{"compound": "AuFPbSe", "space_group": "P4/nmm", "system": "on the lattice of AgPbSeF", "method": "GGA-PBEsol", "average distance from each atom to its closest neighbor [Å]": 2.666, "average distance from the Au site to its 8 nearest neighbors [Å]": 2.839}
{"compound": "AgAlMg2S4", "space_group": "Aem2", "method": "HSE", "average volume per atom [Å3/atom]": 22.1}